Simulation summary

* monoclinic HfO2 in P2_1/c, Ca-for-Hf substitution next to a N-for-O substitution, charge +2, spin 1/2, on the O site with 3 Hf at a mean 2.08 Å, about C1 symmetry, nucleus: O with 3 Hf at 2.05 to 2.12 Å, 2.59 Å from the atom with the most spin: r²SCAN on HSE06 geometries ¹⁷O NQCC -0.86 MHz, spin-up minus spin-down electron count in the atom's Voronoi cell 0.023 electrons